{"compound": "SnHgLa4Ag2", "space_group": "Pmmm, No. 47", "system": "Cd replacing Ag (Cd_Ag) (site 2 of 2), 25% Cd-doped", "method": "MS0", "N(E) within ~0.4 eV of EF [states/eV per atom]": 0.929}
{"compound": "NbNa2F6", "space_group": "P42/mnm, No. 136", "system": "Sb replacing Nb (Sb_Nb), on 1 of 4 sublattice sites", "method": "OFR2", "N(E) within ~0.4 eV of EF [states/eV per atom]": 0.678}
{"compound": "AlIn4Mg3Ba2", "space_group": "P-4m2, No. 115", "system": "Pb replacing In (Pb_In) (site 3 of 3), on 1 of 16 sublattice sites", "method": "DFT-LDA", "N(E) within ~0.4 eV of EF [states/eV per atom]": 0.433}
{"compound": "Ti2TaCo3", "space_group": "P4/mmm", "method": "vdW-DF2", "N(E) within ~0.4 eV of EF [states/eV per atom]": 1.032}
{"compound": "Nb3Te4", "space_group": "P63/m, No. 176", "system": "Sc replacing Nb (Sc_Nb), 5.56% Sc-doped", "method": "HSE12", "N(E) within ~0.4 eV of EF [states/eV per atom]": 0.201}
{"compound": "Nb6WPd", "space_group": "I4/mmm", "system": "Mo substituting for Nb (next to 12 Nb, 1 Pd and 1 W), 1 in 24", "method": "r2SCAN meta-GGA", "N(E) within ~0.4 eV of EF [states/eV per atom]": 0.808}
{"compound": "GaPt2Fe", "space_group": "I4/mmm, No. 139", "system": "neutral vacancy on the Pt sublattice (V_Pt), cell size N_atoms = 32", "method": "r2SCAN meta-GGA", "N(E) within ~0.4 eV of EF [states/eV per atom]": 0.471, "spin polarization near the Fermi level [%]": -50.14, "total magnetization of the cell [μB]": 28.22, "maximum local spin moment [μB]": 3.381}
{"compound": "Sc5N4", "space_group": "R-3m, No. 166", "method": "DFT-LDA", "N(E) within ~0.4 eV of EF [states/eV per atom]": 0.331}
{"compound": "MoTaS4", "space_group": "R3m, No. 160", "system": "Sb replacing Ta (Sb_Ta), on 1 of 4 sublattice sites", "method": "HSE12s", "remark": "doubtful", "N(E) within ~0.4 eV of EF [states/eV per atom]": 0.182}
{"compound": "Fe2Co19Pd9", "space_group": "P31m", "system": "close pair", "method": "BEEF-vdW", "N(E) within ~0.4 eV of EF [states/eV per atom]": 1.004, "spin polarization near the Fermi level [%]": -68.83, "total magnetization of the cell [μB]": 40.94, "maximum local spin moment [μB]": 2.907}
{"compound": "Al2FeSc", "space_group": "P4/mmm, No. 123", "system": "neutral vacancy on the Al sublattice (V_Al), cell size N_atoms = 32", "method": "r2SCAN meta-GGA", "remark": "doubtful: it relaxed to a cell whose proportions differ from the given one's by over 8%", "N(E) within ~0.4 eV of EF [states/eV per atom]": 0.529, "spin polarization near the Fermi level [%]": 3.00, "total magnetization of the cell [μB]": 22.02, "maximum local spin moment [μB]": 2.430}
{"compound": "Ga4PtRh", "space_group": "P4/mmm, No. 123", "system": "neutral Pt-on-Rh antisite (Pt_Rh), cell size N_atoms = 48", "method": "HSE06 hybrid DFT", "remark": "doubtful", "N(E) within ~0.4 eV of EF [states/eV per atom]": 0.385}
{"compound": "CuAu5Mg4", "space_group": "P4/mmm, No. 123", "system": "Mn replacing Mg (Mn_Mg) (14-fold site), 25% Mn-doped", "method": "WC", "N(E) within ~0.4 eV of EF [states/eV per atom]": 0.336, "spin polarization near the Fermi level [%]": -12.46, "total magnetization of the cell [μB]": 4.147, "maximum local spin moment [μB]": 3.954}
{"compound": "L12 Pt3Sn", "space_group": "Pm-3m", "system": "Zn substituting for Sn, 25% Zn", "method": "optB88-vdW", "N(E) within ~0.4 eV of EF [states/eV per atom]": 0.535}
{"compound": "Sr5Cu3", "space_group": "Fmmm", "method": "SOGGA11", "N(E) within ~0.4 eV of EF [states/eV per atom]": 0.753}
{"compound": "BiIn2SbS4", "space_group": "P2/m, No. 10", "method": "DFT (PBEsol)", "N(E) within ~0.4 eV of EF [states/eV per atom]": 0.164, "ΔH_mix relative to InBiS2 (R-3m) and InSbS2 (R-3m) [meV/atom]": -0.683}